Computed values

At the r2SCAN on r2SCAN+rVV10 geometries level, the reaction La-O + NH3 → La-NH2 + H-O of one molecule with one La-O bond in La2O3 (amorphous) (lowest located in a site search for this bond type) (remark: the same calculation in r2SCAN+rVV10 missed its lab check on reaction energies; a learned potential made the glass; the search is unsure in glasses with a metal; the attacked bond doesn't fully break) shows a ΔrE relative to the infinitely separated molecule and glass, negative if exoergic of -0.63 eV. At the r2SCAN+rVV10 level, the etch step (*Ge)GeF3 + Br(g) → *Ge• + GeBrF3(g) (Br• breaking the last Ge-Ge back bond; once the site has reacted with 2 F2) on F-terminated Ge(110) with one F per top-layer Ge atom (lateral cell area of 1.36 nm²) (remark: not checked against measurements; other bonds change too; without the halogen atom's spin-orbit coupling) shows an overall reaction energy, separated reactants to separated products of -1.43 eV and an energy of reaction from the isolated reactants to the adsorbed products, without desorption of -2.07 eV.